When the recoil ejection of Si from the surface of bare Si(100)-p(2×2) surface with asymmetric dimers (topmost Si, 3-fold coordinated to Si atoms of the surface, recoiling along the outward normal with an initial 8.431 eV, lateral cell area 1.18 nm², 0 K, single MD trajectory) is calculated with r2SCAN molecular dynamics, the force on silicon directed back towards the surface at 7.19 fs is 2.66 eV/Å, the force on silicon directed back towards the surface at 15.01 fs is 3.63 eV/Å, the force on silicon directed back towards the surface at 22.51 fs is 3.42 eV/Å, the force on silicon directed back towards the surface at 33.24 fs is 2.00 eV/Å, the force on silicon directed back towards the surface at 45.96 fs is 1.22 eV/Å and the force on silicon directed back towards the surface at 60.44 fs is 0.86 eV/Å.